First-principles data

Within PBEsol with a finer k-mesh on r2SCAN+rVV10 geometries, a hexagonal wurtzite Al0.67Sc0.33N(0001) slab between the Ti-terminated (111) surfaces of two TiN electrodes shorted together (8 cation planes thick, ordered alloy with zigzag chains of the rarer cation, rock-salt TiN strained to fit the film, abrupt single-domain model, polarized from bottom to top, with one added H atom in the layer of cation plane 4 from the bottom, one per 55 Å², neutral cell) (remark: not checked against measurements; the electrode is strained by up to 5.6%) is found to have a formation energy of the inserted hydrogen atom relative to H2 at 0 K, uncorrected of 1.15 eV.
Within spin-polarized r2SCAN+rVV10 on geometries relaxed without spin, (0001)-oriented wurtzite Al0.67Sc0.33N between shorted (111)-oriented platinum electrodes (8 cation planes thick, ordered alloy with zigzag chains of the rarer cation, fcc Pt strained to fit the film, abrupt single-domain model, polarized from bottom to top, with one added H atom in the layer of cation plane 3 from the bottom, one per 55 Å², neutral cell) (remark: not checked against measurements) is found to have a formation energy of the inserted hydrogen atom relative to H2 at 0 K, uncorrected of 0.46 eV.